compound	symmetry	theory	small-sphere absorption in water over the 400–700 nm range [μm²/μm³]	small-sphere absorption in water over the 700–1350 nm range [μm²/μm³]
MnCuZn2	Fm-3m	r²SCAN	26	4.8
CaYRh₂	P4/mmm, no. 123	r²SCAN	28	5.9
MoRh6Pt	P4/mmm	r²SCAN	6.9	2.0
La₅In₂Si	Pbam, no. 55	r²SCAN	17	5.0
Sc8CuC4	I4/m	r²SCAN	17	10
NiRh2S2	Ibam	r²SCAN	12	3.0
Zr₃Te	P4/mmm, no. 123	r²SCAN	15	4.7
ScTiW2C3	Cm	r²SCAN	13	5.4
Ni2PdGe4	R-3m	r²SCAN	14	5.0
rock-salt LuSe	Fm-3m	r²SCAN	56	3.6
Sc₄InGaC₂	P6̄m2, no. 187	r²SCAN	21	5.8
HfZrZn₂In	Amm2, no. 38	r²SCAN	14	5.0
BaAgAu₄	F4̄3m, no. 216	r²SCAN	26	4.9
Y5In6	Immm	r²SCAN	14	5.5
Zr5C3N2	R-3m	r²SCAN	16	16
Ag	Fm-3m	r²SCAN	69	0.37